1. BaCu2Al (R-3m), (10-10) surface, 12.3 Å film: DFT-PBEsol (remark: doubtful) N(E) within ~0.2 eV of E$_{F}$ 0.559 states/eV per atom